Simulation summary

surface-hydroxylated m-HfO2(-111) (2.3 OH_t and 2.3 OH_br per nm²), Br atom (in Br3Hf; bonded to Hf, and to Hf of the surface; Br-Hf 2.66 Å, Br-surface Hf 2.87 Å) of the adsorbed product of the step O-H* + HfBr4 → O-HfBr3* + HBr, coverage 0.76 per nm² | r2SCAN ΔSCF on r2SCAN+rVV10 geometries (remark: its lab check passed, but had no case like this; the product may have lower forms) | binding energy E_b of the bromine 3d5/2 level with respect to the vacuum level of the surface without adsorbates (calibrated to one measured line) 74.09 eV
Ru(0001), with a full layer of H in fcc hollows, Br atom (bonded to 3 Ru of the surface) of adsorbed atomic Br, coverage 0.99 per nm² | PBEsol ΔSCF on r2SCAN+rVV10 geometries (remark: a bond of the surface opens) | Br 3d5/2 core-level binding energy (CLBE, Fermi-level reference, aligned to one measured peak) 69.09 eV
hydroxylated α-Al2O3(0001), with 15.3 bridging OH per nm², Br atom (bonded to Sn; accepting an H bond from O; one of 4 alike) of intact adsorbed SnBr4, coverage 0.73 per nm² | r2SCAN ΔSCF on r2SCAN+rVV10 geometries (remark: its lab check passed, but had no case like this; a bond of the surface opens; less sure, as electrons probably drifted into a level that the hole pulls down) | binding energy E_b of the bromine 3d5/2 level with respect to the vacuum level of the surface without adsorbates (calibrated to one measured line) 73.62 eV